Simulation summary

compound	symmetry	theory	formation energy [eV/atom]	observed
F8 Mn2 Zr1	C2/m, No. 12	r²SCAN+U	-3.41	-
La2ZnFeO6	R-3	r²SCAN+U	-2.71	-
B2 Hf1 Mn3	P6/mmm, No. 191	r2SCAN	-0.38	-
Al3 N5 Sr3	P-1, No. 2	r2SCAN	-1.29	-
PuCm6O12	R-3, No. 148	r²SCAN+U	-3.49	-
Ag3SbI2F6	C2/m	r2SCAN	-1.59	-
V2Mn3Si	Cmmm	r2SCAN	-0.32	-
C22H26Cl2N6Pd	P-1, No. 2	r²SCAN+rVV10	-0.05	-
Ag3 Cu1	P4/nmm, No. 129	r2SCAN	0.04	-
C14 Laves phase TaFe2	-	r2SCAN	-0.08	formation enthalpy = -57.8 kJ/mol
Sm2 Zn17	R-3m, No. 166	r2SCAN	-0.30	-
Ga5 Pd1 Pt1 Sr1	Imm2, No. 44	r2SCAN	-0.62	-
Ir2 Mg1 Y2	Immm, No. 71	r2SCAN	-0.80	-
Fe1 Ir3 Ni2	C2/m, No. 12	r2SCAN	-0.05	-
Ge1 Zn1 Zr1	Pnma, No. 62	r2SCAN	-0.58	-
Ag1 Mn1 Se2	R3m, No. 160	r2SCAN	-0.51	-